Computed values

| Formula | System | Theory | Remark | Segregation energy relative to a substitutional site in bulk RhAl (negative = favorable segregation) [eV] |
|---|---|---|---|---|
| Ni substituting for Al at the Σ3 (111)[1-10] symmetric tilt grain boundary in RhAl with the CsCl structure | substituting on the most compressed Al site, one solute atom per 0.61 nm² | r2SCAN | not checked against measurements | 0.10 |